Simulation summary

Formula & Space group & Functional & Calculated lowest direct bandgap [eV] \\
\hline
lithium copper chloride Li$_4$CuCl$_5$ & P2/m, #10 & PBEsol & 2.59 \\